Calculated properties

- zirconium pentatelluride (No. 63), -0.75% uniaxial strain along [001]: r2SCAN+D3(BJ) distance from Zr to its farthest first-shell neighbor 3.004 angstrom, ⟨ε_⊥⟩ 0.143 %
- SnZrSe2Te2 (Cm), -3.6% biaxial strain in the (100) plane: r2SCAN+D3(BJ) distance from Zr to its farthest first-shell neighbor 2.949 angstrom, out-of-plane strain ε_⊥ for the (100) orientation 2.250 %
- Zr3NiO (Cmcm), -2% biaxial strain in the (001) plane: r²SCAN distance from Zr to its farthest first-shell neighbor 2.338 angstrom, out-of-plane strain ε_⊥ for the (001) orientation 1.518 %
- NaLiMgZrSe4 (No. 10), -1% uniaxial strain along [100]: HSE distance from Zr to its farthest first-shell neighbor 2.725 angstrom, ⟨ε_⊥⟩ 0.231 %
- ZrSPo (No. 62): r2SCAN+D3(BJ) distance from Zr to its farthest first-shell neighbor 2.543 angstrom
- LaZrAgN (No. 63), -2% biaxial strain in the (100) plane: r²SCAN distance from Zr to its farthest first-shell neighbor 2.285 angstrom, out-of-plane strain ε_⊥ for the (100) orientation 1.783 %
- Zr5Tl (No. 65), +2.4% biaxial strain in the (010) plane: r²SCAN distance from Zr to its farthest first-shell neighbor 3.222 angstrom, out-of-plane strain ε_⊥ for the (010) orientation -3.277 %
- HfZr2Pt4Ge4 (Immm), at 6 GPa: r²SCAN distance from Zr to its farthest first-shell neighbor 3.221 angstrom, (V − V_0)/V_0 -3.041 %